[DFT (r2SCAN)] Ca3SiN3H in No. 15: Si 3p orbital occupancy per atom = 1.1, VBM-referenced center of mass of the occupied Si 3p partial DOS = -3.84 eV, N 2p orbital occupancy per atom = 4.7, VBM-referenced center of mass of the occupied N 2p partial DOS = -1.82 eV, H 1s orbital occupancy per atom = 1.6, VBM-referenced center of mass of the occupied H 1s partial DOS = -2.95 eV
[DFT (r2SCAN)] AgSbF6 in P42/mcm: Ag 4d orbital occupancy per atom = 9.9, VBM-referenced center of mass of the occupied Ag 4d partial DOS = -0.39 eV, Sb 5s orbital occupancy per atom = 0.6, VBM-referenced center of mass of the occupied Sb 5s partial DOS = -9.32 eV, Sb 5p orbital occupancy per atom = 0.8, VBM-referenced center of mass of the occupied Sb 5p partial DOS = -6.16 eV
[DFT (r2SCAN)] FeTh2B10 in No. 55: B 2p orbital occupancy per atom = 2.4, boron 2p band centre (filled states only, Fermi level at zero) = -5.20 eV
[DFT (r2SCAN)] SnCoMg14 in No. 187: Co 3d orbital occupancy per atom = 7.9, cobalt 3d band centre (filled states only, Fermi level at zero) = -2.07 eV, Sn 5s orbital occupancy per atom = 1.9, tin 5s band centre (filled states only, Fermi level at zero) = -7.54 eV, Sn 5p orbital occupancy per atom = 4.1, tin 5p band centre (filled states only, Fermi level at zero) = -2.99 eV
[r2SCAN+rVV10] C9H16BF4FeN5O3 in No. 9: O 2p orbital occupancy per atom = 3.8, VBM-referenced center of mass of the occupied O 2p partial DOS = -6.70 eV, N 2p orbital occupancy per atom = 3.0, VBM-referenced center of mass of the occupied N 2p partial DOS = -6.41 eV, H 1s orbital occupancy per atom = 0.7, VBM-referenced center of mass of the occupied H 1s partial DOS = -4.67 eV
[r2SCAN+rVV10] Ge3AsTe4 in No. 44: As 4p orbital occupancy per atom = 3.2, arsenic 4p band centre (filled states only, Fermi level at zero) = -3.65 eV, Te 5s orbital occupancy per atom = 1.8, tellurium 5s band centre (filled states only, Fermi level at zero) = -11.84 eV, Te 5p orbital occupancy per atom = 4.0, tellurium 5p band centre (filled states only, Fermi level at zero) = -3.60 eV
[DFT (r2SCAN)] Al2Cd3Si3O12 garnet: O 2p orbital occupancy per atom = 5.2, VBM-referenced center of mass of the occupied O 2p partial DOS = -2.77 eV
[r2SCAN+U] Nb3PuK2O12 in No. 166: Nb 4d orbital occupancy per atom = 2.5, VBM-referenced center of mass of the occupied Nb 4d partial DOS = -3.47 eV, O 2p orbital occupancy per atom = 4.7, VBM-referenced center of mass of the occupied O 2p partial DOS = -2.13 eV
[r2SCAN+rVV10] PtHgCl5 in No. 15: Hg 5d orbital occupancy per atom = 10, mercury 5d band centre (filled states only, Fermi level at zero) = -6.85 eV, Pt 5d orbital occupancy per atom = 8.3, platinum 5d band centre (filled states only, Fermi level at zero) = -3.70 eV, Cl 3p orbital occupancy per atom = 5.4, chlorine 3p band centre (filled states only, Fermi level at zero) = -3.53 eV
[DFT (r2SCAN)] AlAg2PdSc4 in No. 166: Sc 3d orbital occupancy per atom = 1.8, scandium 3d band centre (filled states only, Fermi level at zero) = -1.88 eV, Pd 4d orbital occupancy per atom = 9.3, palladium 4d band centre (filled states only, Fermi level at zero) = -3.60 eV, Ag 4d orbital occupancy per atom = 9.7, silver 4d band centre (filled states only, Fermi level at zero) = -5.48 eV
[DFT (r2SCAN)] SnPdCoTi in No. 216: Ti 3d orbital occupancy per atom = 2.9, titanium 3d band centre (filled states only, Fermi level at zero) = -2.45 eV, Co 3d orbital occupancy per atom = 7.8, cobalt 3d band centre (filled states only, Fermi level at zero) = -2.81 eV, Pd 4d orbital occupancy per atom = 9.3, palladium 4d band centre (filled states only, Fermi level at zero) = -4.37 eV
[r2SCAN+rVV10] AlGaHgTe2Se2 in No. 5: Te 5s orbital occupancy per atom = 1.7, VBM-referenced center of mass of the occupied Te 5s partial DOS = -10.76 eV, Te 5p orbital occupancy per atom = 4.4, VBM-referenced center of mass of the occupied Te 5p partial DOS = -2.15 eV, Se 4p orbital occupancy per atom = 4.6, VBM-referenced center of mass of the occupied Se 4p partial DOS = -2.60 eV